DFT results

* monoclinic Pt₂Pd₅ in C2/m, no. 12: WC calculated band gap E_g 0.0 eV
* tetragonal CaNi₄Si₂(001) in P4₂/mnm, no. 136, 5.4 Å slab: SCAN+rVV10 work function 3.9 eV
* orthorhombic CaLa₃Se₄ in Cmmm, no. 65, phosphorus substituting for selenium (next to 2 Ca and 4 La), substituted fraction x = 1/16: PET-OMAD-S (machine-learned potential) energy of substitution 0.5 eV
* tetragonal AuAg₅(110) in P4/mmm, no. 123, 6.1 Å slab: TM (remark: doubtful: it includes the strain energy of another functional's geometry) surface energy σ 1.3 J/m^2
* Hf2Ni2Sn in P42/mnm, (101) surface, 9.7 Å film: HSE06 calculated band gap E_g 0.0 eV
* NbO2I, Br substituting for I in a sheet, 12.5% Br: PBEsol (remark: doubtful) ionization energy 5.8 eV
* CoCl3, neutral Cl vacancy in a sheet, 32-atom cell, Cl-rich: HSE06 (remark: doubtful: the cell may not be fully relaxed) energy of formation 0.9 eV
* rhombohedral MgRh₃Zn₂O₈ in R3̄m, no. 166, neutral oxygen monovacancy (next to 1 Mg, 2 Rh and 1 Zn), 28-site supercell: PBEsol+DMFT largest persistent d-electron local moment in the paramagnet 0.112 μ_B, maximum short-time (τ = 0) d-shell moment 1.119 μ_B
* orthorhombic In₂MnTeO₈(010) in Cmmm, no. 65, 10.4 Å slab: r²SCAN mean NN distance 1.944 Å, film thickness measured between the outermost atomic centers 9.392 Å, shortest interatomic distance d_min 1.838 Å
* Na4In4As3P in P1: r²SCAN compression modulus 32 GPa
* monoclinic TiNbAl₆ in C2/m, no. 12, neutral aluminum monovacancy (next to 8 Al, 1 Nb and 3 Ti), 24-atom cell, chemical potentials of the pure elements: PBEsol energy of formation 2.8 eV
* cubic AgTeF₆ in Fm3̄m, no. 225, neutral silver monovacancy, 32-site supercell: r2SCAN+SOC electronic DOS in a window of about ±0.4 eV centered on the Fermi energy 0.194 states/eV per atom
* tetragonal MnCo₂Si in P4/mmm, no. 123, aluminum substituting for silicon, substituted fraction x = 1/8: PBEsol energy of substitution 0.1 eV
* CaLa5S8 in I-4, Zr substituting for La (site 1 of 2), 1 in 10: r²SCAN electronic DOS in a window of about ±0.4 eV centered on the Fermi energy 0.271 states/eV per atom
* tetragonal Ir₅Rh₄(001) in I4/mmm, no. 139, 3.8 Å slab: r2SCAN+SOC electronic DOS in a window of about ±0.2 eV centered on the Fermi energy 1.736 states/eV per atom
* tetragonal Ti₄CuGa₅(110) in P4/m, no. 83, 8.8 Å slab: r2SCAN+SOC electronic DOS in a window of about ±0.2 eV centered on the Fermi energy 0.851 states/eV per atom
* In3PAs2 in P-3m1: optB86b-vdW (remark: doubtful) electronic DOS in a window of about ±0.2 eV centered on the Fermi energy 0.518 states/eV per atom
* monoclinic RuSbAs(010) in P2₁/c, no. 14, 9.6 Å slab: HSE06 (remark: doubtful: it includes the strain energy of another functional's geometry) surface energy σ 1.4 J/m^2
* Sc2InF7 in Cmmm, Zr substituting for Sc, 1 in 8: r²SCAN net magnetic moment of the simulation cell (spin only) 1 μ_B, maximum local spin moment 0.402 μ_B
* tetragonal WPd₁₂Sn₃ in P4/mmm, no. 123, neutral palladium monovacancy (site 3 of 5), 32-atom cell, chemical potentials of the pure elements: MACE-MPA-0 (machine-learned potential) energy of formation 1.2 eV
* orthorhombic Ni₅Ge(110) in Cmme, no. 67, 4.0 Å slab: r²SCAN magnetization M 0.5 μB/atom
* orthorhombic LaAl₂Sn₂ in Fmmm, no. 69: r²SCAN volume 25 Å³/atom
* triclinic Ti₃Al₇ in P1̄, no. 2: OFR2 electronic DOS in a window of about ±0.4 eV centered on the Fermi energy 0.462 states/eV per atom
* rhombohedral Zr₂AlC in R3̄m, no. 166: PBEsol electronic DOS in a window of about ±0.4 eV centered on the Fermi energy 0.421 states/eV per atom